First-principles data

Formula  Symmetry  Case  Functional  Remark  Result
delafossite silver indium oxide  -  Au atom occupying an In lattice site (AuIn), on 1 of 7 sublattice sites  TASK  -  net spin moment of the cell 2 μB; largest spin moment on one atom 0.865 μB
Li2NbO3  C2/m  Mg substituting for Li (site 3 of 3), 1 in 12  r2SCAN  -  net spin moment of the cell 1 μB; largest spin moment on one atom 0.265 μB
Na5BrI4  I4/mmm  Te substituting for I (site 2 of 2), 1 in 12  GAM  -  net spin moment of the cell 1 μB; largest spin moment on one atom 0.392 μB
tetragonal O₈SiSn₆  I4̄m2, tetragonal  Ga atom occupying a Sn lattice site (GaSn), on 1 of 12 sublattice sites  r2SCAN  -  net spin moment of the cell 1 μB; largest spin moment on one atom 0.149 μB
Be2Zn5S4Se3  R3m  neutral Zn interstitial, 56-atom cell  r2SCAN+D3(BJ)  -  net spin moment of the cell 0.000 μB; largest spin moment on one atom 0.000 μB
monoclinic AsCuF₅  C2/c, monoclinic  Cl atom occupying a F lattice site (ClF) (next to 1 As), on 1 of 20 sublattice sites  MGGAC  not the ground state  net spin moment of the cell 3.99 μB; largest spin moment on one atom 0.818 μB
trigonal F₆NaRhSr  P312, trigonal  neutral F vacancy (VF), 27-atom supercell  PBEsol  -  net spin moment of the cell 1 μB; largest spin moment on one atom 0.602 μB
2H delafossite CuO₂Y  -  Ir atom occupying a Cu lattice site (IrCu), 25% Ir doping  r2SCAN+SOC  doubtful: the moment doesn't fit the electron count, so bands are partly filled on this k-mesh  net spin moment of the cell 1.167 μB; largest spin moment on one atom 0.991 μB; largest orbital moment on one atom, in size 0.799 μB
tetragonal AlNi₈  I4/mmm, tetragonal  neutral Ni vacancy (VNi) (next to 2 Al and 10 Ni), 27-atom supercell  HISS  -  net spin moment of the cell 17.35 μB; largest spin moment on one atom 0.929 μB
RuIr3  I4/mmm  Co substituting for Ru, 1 in 8  HSE06  doubtful  net spin moment of the cell 2.993 μB
PNF2  Cmc21  Mo substituting for P, 1 in 8  SOGGA  -  net spin moment of the cell 1.001 μB; largest spin moment on one atom 0.748 μB
trigonal CdHgTe₃Zn  P3m1, trigonal  Ga atom occupying a Cd lattice site (GaCd) (site 2 of 2), on 1 of 8 sublattice sites  HSE06  doubtful  net spin moment of the cell 0.000 μB; largest spin moment on one atom 0.000 μB